When B₂CSc₂ in R3̄m, rhombohedral (spin-orbit: if heavy) is calculated with r2SCAN, the Allen-Dynes logarithmic average frequency ω_ln (r2SCAN, any SOC correction included) is 51.5 meV, the London magnetic penetration depth of the defect-free crystal (r2SCAN plus any SOC correction) is 66 nm, the r2SCAN superconducting coherence length in the clean limit, including any spin-orbit correction is 1024 nm, the relative spread of the superconducting gap over the Fermi surface (r2SCAN, with any SOC correction) is 186 % and the electron–phonon coupling constant times mean square phonon energy (r2SCAN, including any spin–orbit correction) is 1216 meV².
We ran r2SCAN on GaNa₄O₄V in R3̄m, rhombohedral and found that its ΔE_f is -1.7 eV/atom.
When silicon phosphide in P6̄c2, hexagonal (carriers: electrons) is calculated with HSE06, the smallest principal electron effective mass (HSE06) is 0.28 m₀, the effective mass m* of electrons along the axis of largest mass from the HSE06 hybrid functional is 19 m₀, the assured electron density-of-states effective mass (HSE06) is 3.15 m₀, the N_v*K* (electrons, HSE06) is 20.9, the assured N_v*K* for electrons (HSE06) is 20.9 and the HSE06 minimum direct CB1–CB2 splitting near the CBM is 0.00 eV.
When CuAu-I Ga₀.₅Al₀.₅As is calculated with HSE06, the magnetic moment is 0.0 μB per atom.
We ran r2SCAN+DMFT at 600 K, paramagnetic, with an assumed rate for phonons on ruthenium dioxide in Pa3̄, cubic (double counting: following, bands: r2scan, kelvin: 600) (remark: with mostly assumed scattering) and found that its dc resistivity ρ at T = 600 K (DMFT) is 96 uOhm cm and its thermoelectric power calculated within DMFT at 600 K is 6 μV/K.
When calcite lutetium borate (temperature: 300) is calculated with r2SCAN, the c-axis κ_lat at room temperature from first-principles Boltzmann transport (r²SCAN) is 9.46 W/(m·K).
When NaTl2LaS3 in P21/m is calculated with r2SCAN+rVV10, the mass density is 5.60 g/cc and the cohesive energy per atom is 4.13 eV/atom.
We ran r2SCAN on the ordered Hf₀.₅Zr₀.₅N (001) surface in I4₁/amd, tetragonal and found that its work function is 2.1 eV.
When Fe₃Zn in Fm3̄m, cubic is calculated with r2SCAN, the mass density is 7.96 g/cc, the formation energy ΔE_cp relative to the most competing phases is 55 meV atom⁻¹, the cohesive energy per atom is 3.82 eV/atom and the density of states at the Fermi level is 0.37 per eV per atom.
We ran PBEsol on FeNi₃ in P6₃/mmc, hexagonal and found that its ρ_el-ph (T = 300 K, lowest-resistivity direction) is 2.43 uOhm cm, its mean spin polarisation of the phonon-limited current is 95 %, its abs(mean current spin polarization), e–ph scattering only is 95 % and its maximum spin polarization of the phonon-limited current over all directions is 96 %.
When N₆Ti₂Zn₃Zr in Pna2₁, orthorhombic is calculated with r2SCANh, the atomic volume is 12 Å³/atom.
We ran r2SCAN+rVV10 on 4H-silicon carbide in P6₃mc, hexagonal and found that its ΔE_f is -0.3 eV/atom. Experiment gives SiC (P63mc) a formation enthalpy of -66.6 kJ/mol (4H).
When the Pt2Mo-type MoNi₂ (010) surface in Immm, orthorhombic (no spin) is calculated with r2SCAN, the work function is 5.2 eV.
When CdP₈Pb in P4/nmm, tetragonal is calculated with r2SCAN, the mass density is 4.00 g/cc and the cohesive energy per atom is 3.18 eV/atom.
We ran r2SCAN+rVV10 on Mo4C15O4N3Cl8 in Amm2 and found that its ΔE_f is -0.6 eV/atom.
We ran HSE06+D3 on AlCuP₄Si₂ in I4̄2m, tetragonal and found that its ε(0) is 11.
When AcO₆Rh₃ in C2/m, monoclinic (temperature: 300) is calculated with r2SCAN, the r2SCAN Boltzmann-transport lattice thermal conductivity κ_l along the best-conducting direction at room temperature is 33.48 W/(m·K), the isotopically pure average lattice thermal conductivity at room temperature (r2SCAN, BTE) is 21.60 W/(m·K), the r2SCAN BTE 4ph share of heat-carrying phonon scattering at room temperature is 2.8 %, the phonon MFP at 50% of cumulative κ_L at room temperature from the Boltzmann transport equation with r2SCAN is 32.5 nm, the r2SCAN phonon thermal conductivity in the a direction at room temperature from Boltzmann transport theory is 33.46 W/(m·K) and the r2SCAN lattice thermal conductivity κ_L in the b direction at room temperature from the phonon Boltzmann equation is 23.68 W/(m·K).
We ran Boltzmann equation in r2SCAN on lithium metaborate in I4̄2d, tetragonal (temperature: 300) and found that its orientationally averaged κ_lat at room temperature from r2SCAN is 35.7 W/(m·K), its minimum over directions of the lattice thermal conductivity κ_l at room temperature from r2SCAN Boltzmann transport is 34.66 W/(m·K), its lattice thermal conductivity anisotropy ratio κ_max/κ_min at room temperature (BTE, r2SCAN) is 1.09, its mean fractional phonon linewidth at room temperature from r²SCAN Boltzmann transport calculations is 0.78 % and its relative coherence contribution to the lattice thermal conductivity at room temperature (BTE, r2SCAN) is 1.34 %.
We ran r2SCAN+rVV10, without spin-orbit coupling, averaged at 300 K, over all directions on monoclinic arsenic triselenide in P2₁/c, monoclinic and found that its mean hole effective mass m_h* is 0.79 m₀.
When AlO₆SbTi in P4₂nm, tetragonal is calculated with r2SCAN, at 300 K with vibrations, the r2SCAN volume at room temperature including vibrational effects is 10.38 Å³/atom.
We ran MPB, on r2SCAN+rVV10 with the gap of HSE06 on IrLiSnZr in F4̄3m, cubic and found that its minimum pitch between two waveguides at 1550 nm is 859 nm.
When the tungsten triboride (011̄1) surface in P3̄m1, trigonal is calculated with r2SCAN, the surface formation energy is 3.3 J m-2.
We ran HSE06+D3 on O₅TaTiTl in Pnma, orthorhombic and found that its ΔE_f is -2.6 eV/atom.
We ran r2SCAN on Ca₃Pr₅Zn₄ in P4/mmm, tetragonal (remark: 4f moments left out) and found that its magnetic moment is 0.0 μB per atom.
When the AsNi₂Sr (112̄6) surface in R3̄m, rhombohedral (no spin) is calculated with PBEsol, the work function is 3.4 eV.
When Al₄CoSr in Pmma, orthorhombic (spin-orbit: if heavy) is calculated with r2SCAN, the r2SCAN resistivity of a square wire of width 8 nm at room temperature, including any spin-orbit correction is 29.4 uOhm cm.
We ran an independent-particle absorption spectrum (r2SCAN, shifted to HSE06's gap) on BLi₆O₈P₃ in Imm2, orthorhombic and found that its calculated offset of the absorption edge above E_g is 0.00 eV, its Δn at 589 nm is 0.306 and its refractive index at 589 nm is 1.85.
We ran r2SCAN on the BiCuTe₂ (112̄0) surface in P3m1, trigonal and found that its surface formation energy is 0.3 J m-2.
When Ge₂N₇NbThZr in Cmm2, orthorhombic is calculated with r2SCAN with the gap of HSE06, with independent particles, the extinction coefficient κ of the film at a wavelength of 532 nm is 0.00 and the film RI at 532 nm is 2.70.
When the ErHgSn (101̄4) surface in P6₃/mmc, hexagonal is calculated with r2SCAN, the surface formation energy is 0.8 J m-2.
We ran r2SCAN, from the Fermi surface on KO₁₂Sr₃Ta₂Ti₂ in R3̄m, rhombohedral and found that its mean intraband plasma frequency is 1.84 eV.
We ran r2SCAN on Hg₇Na in P6̄m2, hexagonal and found that its bulk elastic modulus is 23 GPa.